{"formula": "fluorinated bixbyite In₂O₃(111) at a bridging F coverage of 3.4 nm⁻²", "case": "etch step *InF2 + *O + HF(g) + HF(g) → *InF2-F + *O-H + HF(g) (HF splitting its H-F bond over InF2 and O, with a second HF as the proton's relay), 1.78 nm² cell", "xc": "r2SCAN+rVV10", "length of the newly formed In–F bond in the product [Å]": 2.02, "length of the newly formed O–H bond in the product [Å]": 1.00}